Computed values

Formula	Space group	Case	Method	Maximum atom-resolved spin moment [μ_B]	lab value
rhombohedral BiFeO3	R3c	at 5 GPa	DFT-PBEsol	3.319	BiFeO3 (R3c) at ambient pressure: ordered moment = 3.75 μB (for Fe)
ScCrFeCoO6	R3	-	DFT-PBEsol	3.635	-
CuF2	-	sheet, on the lattice of AgF2	HSEsol	0.811	-
Hf2TiMoO8	P2/m	-	DFT-PBE	1.686	-
Bi₂CrIrO₆	P4mm	-	DFT-PBEsol	2.624	-
CaNi₆As₄	P6̄m2	-	DFT-PBE	0.000	-
MnIO₄	Pnma	-	PBE+U	3.920	-
K₆NiBi₅	Pmmn	-	DFT-PBE	0.000	-